{"formula": "Au5 Sc1", "sg": "P-62m", "case": "(10-10) facet, film 4.3 angstroms in thickness", "xc": "SG4", "work function φ [eV]": 4.80}
{"formula": "C1 Ga1 Hf2", "sg": "R3m", "case": "Sn_Ga defect, 1 out of 7", "xc": "DFT-LDA", "average DOS within approximately ±0.4 eV of the Fermi level [states/eV per atom]": 0.339}
{"formula": "L12 ScRh3", "case": "(1 1 1) facet, film 6.7 angstroms in thickness", "xc": "DFT (r2SCAN)", "surface energy γ [J/m2]": 2.05}
{"formula": "Fe4 Hf1 Mo1", "sg": "F-43m", "case": "Zr_Hf defect, 1 out of 4", "xc": "DFT (r2SCAN)", "unit-cell edge length a [Å]": 6.927, "mean distance between the dopant and its 16 nearest neighbours [Å]": 2.913, "relative change in mean atomic volume [%]": 0.340}
{"formula": "ordered Cd0.2Zn0.8Se0.8Te0.2", "sg": "I-4m2", "case": "(1 0 0) facet, film 4.1 angstroms in thickness", "xc": "DFT (PBEsol)", "surface energy γ [J/m2]": 0.31}
{"formula": "Li2InGaTe4", "sg": "I-4", "case": "neutral Ga-on-Li antisite (site 2 of 2), 40-atom cell", "xc": "hybrid DFT (HSE06)", "calculated energy gap between occupied and unoccupied states [eV]": 1.228}
{"formula": "Mg3 O8 V2", "sg": "R-3m", "experiment": "Mg3 O8 V2 (Cmce): optical gap 3.85 eV (fundamental absorption boundary, optical absorption)", "xc": "DD-PBE0", "calculated largest eigenvalue gap in the neighborhood of the Fermi level [eV]": 6.134, "calculated energy gap between occupied and unoccupied states [eV]": 6.134}
{"formula": "Au1 Hf1 Ta1", "sg": "P4/nmm", "case": "(1 0 0) facet, film 6.9 angstroms in thickness", "xc": "mBEEF", "work function φ [eV]": 3.82}
{"formula": "ordered WS0.5Se1.5", "sg": "P3m1", "case": "V_W^{×} defect (site 1 of 4), 48-atom simulation cell", "xc": "r²SCAN+rVV10", "remark": "doubtful: the moment doesn't fit the electron count, so bands are partly filled on this k-mesh", "calculated energy gap between occupied and unoccupied states [eV]": 0.000}
{"formula": "Cu5 Pd5 Y2", "sg": "Pmmm", "xc": "optB88-vdW", "average DOS within approximately ±0.4 eV of the Fermi level [states/eV per atom]": 0.330}
{"formula": "Cl6 K2 Sn1 Sr1", "sg": "R3", "case": "Na_K defect (site 2 of 2), 1 out of 6", "xc": "DFT (r2SCAN)", "substitution energy [eV]": 0.44}
{"formula": "Mg2 Sc1 Zn9", "sg": "C2/m", "case": "B_i^{×} defect, 36 atoms per supercell, pure elements as reference", "xc": "DFT (r2SCAN)", "formation enthalpy [eV]": 2.30}
{"formula": "In1 S1 Te1", "sg": "P2_1/c", "case": "(0 0 1) facet, film 13.2 angstroms in thickness", "xc": "hybrid DFT (HSE06)", "calculated band gap [eV]": 1.05}
{"formula": "C4 Ta3 Zr1", "sg": "Pmmm", "xc": "rev-vdW-DF2", "average DOS within approximately ±0.4 eV of the Fermi level [states/eV per atom]": 0.317}
{"formula": "Ir1 Ni1", "sg": "I4_1/amd", "case": "(0 0 1) facet, film 7.5 angstroms in thickness", "xc": "DFT (r2SCAN)", "surface energy γ [J/m2]": 3.15}
{"formula": "C4 N1 Nb5", "sg": "R-3m", "xc": "r²SCAN+D3(BJ)", "average DOS within approximately ±0.4 eV of the Fermi level [states/eV per atom]": 0.374}
{"formula": "Ag1 Li1 O4 Sr2", "sg": "P4/mmm", "case": "V_Li^{×} defect, 32-atom simulation cell", "xc": "DFT (r2SCAN)", "remark": "doubtful: the moment doesn't fit the electron count, so bands are partly filled on this k-mesh", "M_tot per cell [Bohr magnetons]": 0.777, "largest local spin magnetic moment μ_spin [Bohr magnetons]": 0.127}
{"formula": "Ge2 Ni1 Y1 Zn1", "sg": "I-4m2", "case": "(1 0 0) facet, film 4.0 angstroms in thickness", "xc": "DFT (r2SCAN)", "average nearest-neighbour interatomic distance [Å]": 2.509, "z_max − z_min of the slab's atomic positions [Å]": 3.394, "closest atom–atom distance [Å]": 2.353}
{"formula": "Pd5Se8", "sg": "I-4m2", "case": "neutral Pd-on-Se antisite (3-fold site), 26-atom cell", "xc": "HSEsol", "average DOS within approximately ±0.4 eV of the Fermi level [states/eV per atom]": 0.300}
{"formula": "Al1 C1 N1 Si1", "sg": "P3m1", "case": "Bi_Si defect, 1 out of 18", "xc": "r²SCAN+D3(BJ)-ATM", "calculated largest eigenvalue gap in the neighborhood of the Fermi level [eV]": 2.043, "calculated energy gap between occupied and unoccupied states [eV]": 0.396}
{"formula": "Ag1 Au1 Pd1", "sg": "C2", "case": "(1 0 0) facet, film 9.2 angstroms in thickness", "xc": "DFT (PBEsol)", "surface energy γ [J/m2]": 1.26}
{"formula": "Ca2 Ga1 Ge4 Ni3", "sg": "P-4m2", "case": "Ni_Ge^{×} defect (site 2 of 3), 30-atom simulation cell", "xc": "r²SCAN+rVV10", "average DOS within approximately ±0.4 eV of the Fermi level [states/eV per atom]": 0.468}
{"formula": "Hf2 Ni4 Si4 Ti1", "sg": "Immm", "case": "Si_Ni^{×} defect, 33 atoms per supercell, pure elements as reference", "xc": "r²SCAN+rVV10", "formation enthalpy [eV]": 1.79}
{"formula": "wurtzite-derived MgGeN2", "case": "B_Ge defect, 1 out of 8", "xc": "r²SCAN+D3(BJ)", "M_tot per cell [Bohr magnetons]": 1, "largest local spin magnetic moment μ_spin [Bohr magnetons]": 0.326}